First-principles data

| Crystal | Space group | Functional | Result |
|---|---|---|---|
| Cr(SeO4)F | C2/c | r²SCAN+U | volumetric mass density 4.08 g/cm^3; decomposition energy (negative if stable) -38 meV atom⁻¹ |
| K2Zn3SiAs4 | C222, no. 21 | DD-r²SCANH with spin-orbit coupling | theoretical VBM–CBM gap 1.14 eV |